Computed values

Crystal & System & Theory & Remark & r‡(Si–Si), breaking bond [Å] & TS imaginary mode frequency with a frozen slab (absolute value) [cm^-1] & net QTAIM charge on the adsorbate in the transition state [e] & Zero-point energy contribution to the forward activation barrier [eV] \\
\hline
Si$_{2}$H$_{6}$* → 2 SiH$_{3}$* at the Si-terminated Mo$_{3}$Si(110) surface covered beforehand by 3.7 PF$_{3}$ per square nanometre & 1.35 nm² cell & rev-vdW-DF2 & the layer rearranges into a higher form than its reference, and a lower one may exist; the saddle is mainly another motion than the bond's breaking & 2.39 & 59 & -0.22 & -0.03 \\